[r²SCAN] Ti6NbZn (space group P4/mmm): mean Bader charge (Ti) = 0.54 e, mean Bader charge (Nb) = -1.69 e, mean Bader charge (Zn) = -1.57 e
[r2SCAN+rVV10] potassium gadolinium magnesium selenide KGdMgSe3 (space group Cmcm): mean Bader charge (K) = 0.83 e, mean Bader charge (Gd) = 1.86 e, mean Bader charge (Mg) = 1.63 e, mean Bader charge (Se) = -1.44 e
[r2SCAN+rVV10] strontium iron boride SrFeB (space group P4/nmm): mean Bader charge (Fe) = 0.06 e, mean Bader charge (B) = -0.91 e
[r²SCAN] Zr4PtZn (space group I422): mean Bader charge (Zr) = 0.80 e, mean Bader charge (Pt) = -2.12 e, mean Bader charge (Zn) = -1.09 e
[r²SCAN] lithium strontium niobium oxide Li6Sr3Nb2O11 (space group Pmma): mean Bader charge (Li) = 0.89 e, mean Bader charge (Sr) = 1.59 e, mean Bader charge (Nb) = 2.79 e, mean Bader charge (O) = -1.43 e
[r2SCAN+rVV10] AtI (space group Cmcm): mean Bader charge (At) = 0.16 e, mean Bader charge (I) = -0.16 e
[r²SCAN] lithium lanthanum hafnium nitride LiLaHf2N4 (space group Cmcm): mean Bader charge (Li) = 0.83 e, mean Bader charge (La) = 1.87 e, mean Bader charge (Hf) = 2.37 e, mean Bader charge (N) = -1.86 e
[r2SCAN+rVV10] Tl3VSb3Se8 (space group R-3m): mean Bader charge (Tl) = 0.56 e, mean Bader charge (V) = 1.41 e, mean Bader charge (Sb) = 1.05 e, mean Bader charge (Se) = -0.78 e
[r²SCAN] intermetallic Ag2Au6Sn (space group C2/m): mean Bader charge (Ag) = 0.26 e, mean Bader charge (Au) = -0.23 e, mean Bader charge (Sn) = 0.87 e
[r2SCAN+rVV10] strontium silver gold antimonide Sr2AgAuSb2 (space group P-6m2): mean Bader charge (Sr) = 1.45 e, mean Bader charge (Ag) = -0.40 e, mean Bader charge (Au) = -0.88 e, mean Bader charge (Sb) = -0.81 e
[r²SCAN] BaTcO4Cl (space group C2/m): mean Bader charge (Ba) = 1.69 e, mean Bader charge (Tc) = 2.63 e, mean Bader charge (O) = -0.88 e, mean Bader charge (Cl) = -0.79 e
[r²SCAN] FeNiSi2 (space group Cm): mean Bader charge (Fe) = -0.32 e, mean Bader charge (Ni) = -0.53 e, mean Bader charge (Si) = 0.43 e
[r²SCAN] Cs2GeF6 (space group Fm-3m): mean Bader charge (Cs) = 0.94 e, mean Bader charge (Ge) = 2.78 e, mean Bader charge (F) = -0.78 e
[r²SCAN] intermetallic Zr3TiZn8 (space group P3m1): mean Bader charge (Zr) = 1.16 e, mean Bader charge (Ti) = 0.99 e, mean Bader charge (Zn) = -0.56 e
[r2SCAN+U+rVV10] magnesium manganese bromide MgMnBr6 (space group P-31m): mean Bader charge (Mg) = 1.71 e, mean Bader charge (Mn) = 1.43 e, mean Bader charge (Br) = -0.52 e
[r²SCAN] intermetallic La3Al4 (space group Immm): mean Bader charge (La) = 1.26 e, mean Bader charge (Al) = -0.95 e